DFT results

Ga solute at a Σ17 [001](410) symmetric tilt GB in fcc Cu, solute swapped for a Cu atom 2.7 Å from the plane of the boundary, one per 0.79 nm² of boundary area / DFT-r2SCAN (remark: this method missed its lab check) / impurity segregation energy with respect to the substitutional position in bulk Cu (negative = attractive): -0.02 eV